First-principles data

compound & system & method & remark & result \\
\hline
thermal ALD cycle Mo(C$_6$H$_6$)$_2$ → purge → SiH$_4$ → purge for MoSi$_2$ on Si-terminated MoSi$_2$(112) of the tetragonal phase & doses: 10 Pa for 2 s then 100 Pa for 10 s, with 5 s purges & a mean-field microkinetic model on RPBE//rev-vdW-DF2 (worse than guessing on published processes) & this model missed its lab check; the model has no sink for the precursor's carbon, so any that stays limits growth; saturation is unsure, as dense layers rebuild the surface; no growth of MoSi2; that may be false, as this functional puts deposition too far uphill & net growth per cycle of molybdenum at a deposition temperature of 100 °C 0.00 atoms/nm²; net growth per cycle of silicon at a deposition temperature of 100 °C 0.00 atoms/nm²; net growth per cycle of molybdenum at a deposition temperature of 200 °C 0.00 atoms/nm²; net growth per cycle of silicon at a deposition temperature of 200 °C 0.00 atoms/nm²; net growth per cycle of molybdenum at a deposition temperature of 300 °C 0.00 atoms/nm²; net growth per cycle of silicon at a deposition temperature of 300 °C 0.00 atoms/nm² \\
Mo growth on Mo(110) by thermal ALD with sequential exposures to MoO$_2$(acetylacetonate)2 and (CH$_3$)$_3$CNH$_2$ & doses: 10 Pa for 2 s then 100 Pa for 10 s, with 5 s purges, acac: acetylacetonate & a mean-field microkinetic model on RPBE//rev-vdW-DF2 (worse than guessing on published processes) & this model missed its lab check; the model has no sink for the precursor's carbon, so any that stays limits growth; no growth of Mo, with solid Mo2C favoured; that may be false, as this functional puts deposition too far uphill & net growth per cycle of molybdenum at a deposition temperature of 300 °C 0.00 atoms/nm²; net growth per cycle of molybdenum at a deposition temperature of 400 °C 0.00 atoms/nm² \\
three-step thermal ALD of Mo$_3$Si with MoBr$_4$, SiCl$_4$ and H$_2$ pulses, in that order, on Si-terminated Mo$_3$Si(110) & doses: 10 Pa for 2 s then 100 Pa for 10 s then 100 Pa for 10 s, with 5 s purges & a mean-field microkinetic model on r2SCAN+rVV10//rev-vdW-DF2 (worse than guessing on published processes) & this model missed its lab check; growth from the precursor alone may be false; self-limited growth, off the film's composition; the outcome rests on a by-product's vapour pressure, which is very unsure & net growth per cycle of molybdenum at a deposition temperature of 400 °C 3.2 atoms/nm²; net growth per cycle of silicon at a deposition temperature of 400 °C 0.41 atoms/nm² \\